First-principles data

an unsupported (-111) nanosheet comprising 6 cationic layers of m-Hf0.5Zr0.5O2 (P21/c) (Hf and Zr alternating plane by plane, bare surfaces, 2 In on Hf sites and 1 O vacancy per 44 Å² lateral cell, dopants in the middle layers) was studied in LDA on r2SCAN+rVV10 geometries (remark: not checked against measurements), where its solution energy per indium atom from bixbyite In2O3, releasing monoclinic HfO2 equals 1.043 eV per In and its absolute difference in vacuum-level step between the doped and undoped films equals 0.13 eV.
Within r2SCAN+rVV10, a freestanding (100)-oriented ZrO2 thin film 6 cation layers thick, cut from the ferroelectric orthorhombic Pca2_1 phase (polar c axis, 1×2 surface cell (51 Å²), unpassivated, 2 In_Zr + 1 V_O per cell, In in the subsurface (second) cation layer) (remark: not checked against measurements) is found to have a solution energy per indium atom from bixbyite In2O3, releasing monoclinic ZrO2 of 0.703 eV per In and a vacuum-level offset of the doped film minus that of the undoped film (dopant-side face relative to the opposite face) of 0.17 eV.
Within r2SCAN on r2SCAN+rVV10 geometries, a freestanding (100)-oriented HfO2 thin film 6 cation layers thick, cut from the ferroelectric orthorhombic Pca2_1 phase (polar c axis, 1×2 surface cell (51 Å²), unpassivated, 2 In_Hf + 1 V_O per cell, In in the subsurface (second) cation layer) (remark: not checked against measurements) is found to have a solution energy per indium atom from bixbyite In2O3, releasing monoclinic HfO2 of 0.730 eV per In and a vacuum-level offset of the doped film minus that of the undoped film (dopant-side face relative to the opposite face) of -0.38 eV.
a (0001)-cut slab of B4 (wurtzite, P63mc) AlN with 7 cationic layers and vacuum on both sides (2×2 supercell, 3 OH⁻ added on the face P points toward and 3 H⁺ on the opposite face, 1 substitutional In_Al per 33 Å² in the middle layers) was studied in LDA on r2SCAN+rVV10 geometries (remark: not checked against measurements), where its solution energy (taking up wurtzite InN and giving off wurtzite AlN) equals 0.584 eV per In.